Computed values

r²SCAN+rVV10 predicts that Tm2(C2O4)3·6H2O (P-1) has a ⟨q$_{Bader}$⟩(Tm) of 2.31 e, a ⟨q$_{Bader}$⟩(H) of 0.63 e, a ⟨q$_{Bader}$⟩(C) of 1.76 e and a ⟨q$_{Bader}$⟩(O) of -1.27 e.
r2SCAN gives In$_3$Ba (P6$_3$/mmc) (remark: metallic, and in good metals electrons carry most of the heat) a ratio of bulk modulus to shear modulus of 2.98, a speed of longitudinal sound waves of 2.65 km/s, a transverse elastic wave velocity v$_t$ of 1.28 km/s, an average sound speed v$_{avg}$ of 1.43 km/s, a θ$_{Debye}$ of 134 K and a minimum lattice contribution to the thermal conductivity of 0.29 W/(m·K).
r2SCAN predicts that Ni$_9$YLa$_2$ (R-3m) has a C$_{11}$ of 200 GPa, a C$_{12}$ of 114 GPa, a C$_{13}$ of 85.7 GPa, a C$_{33}$ of 191 GPa, a C$_{44}$ of 44.6 GPa and a C$_{14}$ of 6.0 GPa.
r2SCAN gives CuAgAl (P21/m) a lightness (L*) of 77, an a* (CIELAB colour) of 10, a b* of -2 and a chroma C* of 10.